First-principles data

| Crystal | Symmetry | System | Theory | Remark | Result |
|---|---|---|---|---|---|
| NOBr | Pnma, #62 | - | GW (G0W0@r2SCAN) | - | calculated energy gap 2.45 eV |
| ZrIn₂MgN₄ | Pmm2, #25 | - | r2SCAN | - | ρ_calc 5.897 g/cm³; average nearest-neighbour interatomic distance 2.113 angstrom; unit cell dimension a 3.768 angstrom; length of lattice vector b 4.655 angstrom; length of lattice vector c 6.441 angstrom; avg. NN distance at the Zr site (5 neighbors) 2.199 angstrom |
| Cs₂GeCl₃Br | I4mm, #107 | constrained to the Cs₂SnCl₃Br lattice | DD-PBE0 | doubtful: differences from other cells or methods may come from unequal k-meshes, smearings or other settings | calculated minimum direct band gap 3.603 eV |
| Co₂La₃N₆ | I4/mmm, #139 | - | PET-OMat-S (machine-learned potential) | - | wavenumber of the lowest-lying optical phonon at the Brillouin zone centre (negative if imaginary) 37.23 cm-1 |
| PtIrBaO₆ | P312, #149 | (0001) plane strained biaxially by -0.5% | HSE06 | - | magnetic moment per atom 0.33 μB/atom |
| CsIF6 | R-3m | - | AM05 | - | wavenumber of the lowest-lying optical phonon at the Brillouin zone centre (negative if imaginary) -42.06 cm-1 |
| CuCa₂LiO₄ | P4/mmm, #123 | - | vdW-DF2 | without LO-TO splitting | highest optical phonon frequency at Γ 574 cm-1 |
| Mn2CoIn | F-43m | +2.4% biaxial strain in the (001) plane | PBEsol+DMFT | - | largest long-lived d-shell local moment in the paramagnetic state 3.335 μB; highest instantaneous on-site magnetic moment of the d electrons 3.541 μB |
| Al6N3P2As | Pmm2 | at 8 GPa | SevenNet-l3i5 (machine-learned potential) | - | V/N 11.9 A^3/atom |
| GaRu₂Sc₃ | P4/mmm, #123 | (001) plane strained biaxially by -2% | MACE-MPA-0 (machine-learned potential) | - | total energy per atom referenced to zero strain 9.906 meV per atom; mean biaxial stress (tension positive) -4.634 GPa |
| Bi3Se4 | R-3m | -3% biaxial strain in the (0001) plane, other dimensions held | GFN1-xTB (tight binding) | doubtful: it relaxed to a cell whose proportions differ from the given one's by over 8% | total energy per atom referenced to zero strain 25.78 meV per atom; mean biaxial stress (tension positive) -5.886 GPa |
| HgCdPb₂Se₄ | I4̄2m, #121 | - | HSE06 | - | V/N 34.5 A^3/atom |
| In₄Cs₄As₃P | P1, #1 | - | HSE06 | - | calculated energy gap 0.94 eV |
| CaGeTe₂ | P4/mmm, #123 | - | vdW-DF-cx | - | electron effective mass m* 0.10 m₀ |
| ZnS | P6₃mc, #186 | ε_[11̄00] = +1.5%, uniaxial | Stillinger-Weber (force field) | - | total energy per atom referenced to zero strain 0.817 meV per atom; stress along the uniaxial loading direction (positive for tension) 0.871 GPa |
| Pb2SnTiO6 | Fm-3m | - | PBEsol | - | harmonic average of the effective mass of holes over crystal directions 0.526 m₀ |
| Sn2Si2SbPAs2 | C2 | - | AM05 | doubtful: it includes the strain energy of another functional's geometry | formation energy 0.11 eV/atom |
| 33R-SiC | R3m | -1.2% biaxial strain in the (10-10) plane | PET-OMAD-S (machine-learned potential) | - | total energy per atom referenced to zero strain 4.970 meV per atom; mean biaxial stress (tension positive) -6.535 GPa |
| La6CoSn2 | P-62m | +1.5% biaxial strain in the (0001) plane, other dimensions held | HSE06 | - | calculated energy gap 0.00 eV |
| MoSrNO₂ | P4/mmm, #123 | - | PET-OMAD-S (machine-learned potential) | - | bulk modulus B0 202 GPa |
| Ge₄SiC | P3m1, #156 | at p = 15 GPa | GAM | - | V/N 16.9 A^3/atom |
| MnCrV₄ | P4/mmm, #123 | biaxially strained by +2.4% in the (100) plane, cell otherwise fixed | PET-OMat-S (machine-learned potential) | - | total energy per atom referenced to zero strain 19.99 meV per atom; mean biaxial stress (tension positive) 10.16 GPa |
| ordered Hg₀.₅Cd₀.₅S | R3m, #160 | constrained to the HgZnS₂ lattice | PBEsol+D3(BJ) | - | electron effective mass m* 0.05 m₀ |
| MgAgAs-type PtTiGe | - | +1.5% uniaxial deformation along [110], cell otherwise fixed | LDA | doubtful | electron effective mass m* 0.52 m₀ |
| AgCuSc₂O₄ | P6̄m2, #187 | - | PBEsol | - | bulk modulus B0 142 GPa |
| C11H12FIN4O3 | P1 | at 1 GPa | r2SCAN+D3(BJ) | - | relative volume change -6.328 % |
| Zn₂HgS₂Se | P3m1, #156 | - | Stillinger-Weber (force field) | - | V/N 22.3 A^3/atom |
| SrHOF | P6₃mc, #186 | +4.5% [11̄00]/[112̄0] shear strain | r2SCAN | doubtful: two programs disagree under PBEsol | harmonic average of the effective mass of holes over crystal directions 5.116 m₀ |
| CsPbBr3 | P4/mbm | -2% uniaxial strain along [001] | HSE06 | - | mean ε_trans 0.627 % |
| Fe₅B₂ | C2/c, #15 | - | r2SCAN | doubtful | wavenumber of the lowest-lying optical phonon at the Brillouin zone centre (negative if imaginary) 119.1 cm-1 |
| CrMg₃O₆ | R3, #146 | - | DD-r2SCANH | - | calculated minimum direct band gap 1.822 eV; 50th-percentile optical transition energy 3.277 eV |
| CeGd2In3 | P4/mmm | - | PET-OMat-S (machine-learned potential) | - | elastic stiffness coefficient c44 45.43 GPa; ν_VRH 0.292; polycrystalline P-wave velocity 2.860 km/s; polycrystalline shear wave velocity 1.550 km/s; Debye temperature from elastic constants 170.6 K |